DFT results

F adatom on the Si-terminated (011) facet of PtSi, with lattice parameters b < a < c and 5.1 F atoms per nm² preadsorbed (1.58 nm² cell) was studied in rev-vdW-DF2 (remark: the surface itself rearranges), where its shortest interfacial F–Si bond, adsorbate F to surface Si equals 1.59 Å.
RhF6 adsorbed on Si-terminated MnP-type RhSi(011) (axes b < a < c) precovered with 3.8 N(CH3)2 per nm² (1.58 nm² cell) was studied in rev-vdW-DF2 (remark: the layer rearranges into a higher form than its reference, and a lower one may exist), where its shortest interfacial F–Si bond, adsorbate F to surface Si equals 1.69 Å, its shortest interfacial F–Rh bond, adsorbate F to surface Rh equals 2.26 Å and its r_max(Rh–F), adsorbate-internal bonds equals 2.21 Å.